DFT results

a mean-field microkinetic model on optB88-vdW//rev-vdW-DF2 (worse than guessing on published processes) predicts that thermal atomic layer deposition of Mo on Mo(321) using Mo((CH$_{3}$)$_{3}$CN)2(N(CH$_{3}$)$_{2}$)2 followed by H$_{2}$O (doses: 10 Pa for 2 s then 100 Pa for 10 s, with 5 s purges) (remark: this model missed its lab check; every site acts as a step edge in the model; the model has no sink for the precursor's carbon, so any that stays limits growth; saturation is unsure, as dense layers rebuild the surface; no growth of Mo, with solid MoO2 favoured; that may be false, as this functional puts deposition too far uphill; not yet steady) has a net Mo growth per cycle (200 °C) of 0.0075 atoms/nm².